Task: estimate the an optimally tuned hybrid with spin-orbit coupling result for BiCl3 (space group R-3c).
Answer: calculated E_gap 2.43 eV